Simulation summary

Within r2SCAN+rVV10//rev-vdW-DF2, SiCl₂* → SiCl* + Cl* on the Si-terminated tetragonal MoSi₂(112) surface (remark: not checked against measurements; the surface itself rearranges) is found to have a surface reaction energy ΔE, each adsorbate in its own cell of -0.31 eV.
oxygen vacancy in amorphous In–Ga–O (In:Ga = 1:2) (average over samples) was studied in HSE06 (relaxed in HSE06) (remark: a learned potential made the glass; not checked against measurements), where its minimax barrier for long-range diffusion starting at the lowest-energy site, charge state +2 equals 1.55 eV.
Within rev-vdW-DF2, an adsorbed layer of CH₃O on Al-terminated Al₃Ta(110) (in-plane cell area 1.4 nm²) (remark: not checked against measurements; the surface itself rearranges; lies above a mixture of thinner and denser layers in rev-vdW-DF2) is found to have an adlayer formation energy per adsorbate at 12.2 nm⁻², from CH₄(g), H₂O(g) and H₂(g) of 0.10 eV.
An O atom (bonded to 3 In; 3.21 Å from the defect) at interstitial H (charge -1; as a hydroxyl; nearest metals Ga at 2.4 Å, In at 2.8 Å, In at 3.0 Å, In at 3.1 Å and In at 3.1 Å) in amorphous InGaZnO_x (In/Ga/Zn molar ratio 10/1/1) was studied in r2SCAN (remark: not checked against measurements; a learned potential made the glass; metals trap two of the electrons, and in HSE06 such forms are almost never as stable as charge +1; includes a lasting rearrangement of the glass; without the cell's charged background, about 0.2 eV higher per unit of positive charge; with the core hole its sign may differ), where its O 1s XPS binding energy shift (initial-state approximation) referenced to the mean of all O sites in the defect-free film equals -0.26 eV and its initial-state O 1s core-level binding energy shift relative to the same atom in the defect-free structure equals -0.23 eV.
Within r2SCAN molecular dynamics, the recoil ejection of SiF3 from the surface of initially bare Si(100), with buckled dimers (p(2×2)), then modified (added HF: 6.8 per nm²) (kick along the outward normal to the group SiF3 as a whole, which has 1 Si-Si bond to the surface and whose Si lies 1.17 Å below the highest atom, 1.18 nm² cell at 0 K, one trajectory after a recoil of 4.895 eV) is found to have a potential energy change at 16.3 fs of 0.65 eV, a potential energy change at 34.3 fs of 1.51 eV, a potential energy change at 53.8 fs of 2.41 eV, a potential energy change at 82.3 fs of 3.42 eV and a potential energy change at 122.8 fs of 3.91 eV.
the third transition state in the aqueous cleavage of the Si-N bond of Si(OH)3-NHBH2 (a cluster model of SiBN) by HF with H3O⁺ (3 further explicit waters, etchant at 1 mol/L, its parts already together, associative path; at this point: H transfer) was studied in ωB97M-V/SMD//B3LYP-D4, where its Si(central)–N(leaving) Wiberg index equals 0.43, its net atomic charge of the silicon centre from intrinsic atomic orbitals equals 1.93 e and its partial charge on the leaving nitrogen from intrinsic atomic orbital analysis equals -0.84 e.
N on O's site in amorphous InGaZnO4 of low density (5.24 g/cm³) (at an O site originally bonded to Zn at 1.86 Å, Zn at 1.89 Å, In at 2.05 Å) was studied in r2SCAN (remark: a learned potential made the glass; not checked against measurements, and a related check on crystals missed; a single hole may be bound too weakly; one site in one model), where its donor ionization energy (1+/0) equals 1.33 eV, its (0/1−) thermodynamic transition level below the conduction band edge equals 0.53 eV, its (1+/0) thermodynamic transition level above the valence band edge equals 0.13 eV and its acceptor ionization energy (0/1−) equals 0.93 eV.
Within rev-vdW-DF2, the reaction HCOOH* + F* → HCOO* + HF* on the Ir(211) surface (remark: not checked against measurements) is found to have a surface reaction energy ΔE, each adsorbate in its own cell of -0.35 eV.
Within HSE06 on r2SCAN geometries, an O atom (bonded to 2 In and 2 Zn; 2.82 Å from the defect) at interstitial H (charge -1; as H on metal; nearest metals Zn at 1.7 Å, In at 2.0 Å, In at 2.8 Å, In at 3.0 Å and Zn at 3.1 Å) in amorphous InGaZnO_x (In/Ga/Zn molar ratio 5/1/6) (remark: such values missed their lab check; a learned potential made the glass; usually not the lowest form at this charge) is found to have a ¹⁷O C_Q of 2.65 MHz.
Within r2SCAN, Zr diffusion via vacancies in CuAl₂ (I4/mcm, No. 140) (on the Al sublattice, in a pair with one Al vacancy) is found to have a Bader charge of Zr in the lowest-energy configuration of 1.31 e, a μ(Zr) in the lowest-energy state of 0.0 μB, a relaxation volume in the lowest-energy state of -6.2 Å3, a d_min(Zr-Al) in the lowest-energy configuration of 2.87 angstrom and a d_min(Zr-Cu) in the lowest-energy configuration of 3.18 angstrom.
SiHMe3 adsorbed on bare InP(110) (undissociated, 0.68 molecules/nm²) was studied in rev-vdW-DF2//r2SCAN+rVV10 (remark: the same calculation in r2SCAN+rVV10 missed its lab check), where its binding energy to the surface (negative if bound) equals -0.60 eV.
Within PBEsol, wurtzite ZnO with Li on 16.7% of the cation sites and Al on 16.7% of the cation sites (stress-free, one quasi-random Zn32Li8Al8O48 cell) (remark: not checked against measurements) is found to have a thickness-mode electromechanical coupling coefficient kt² of 9.0 %.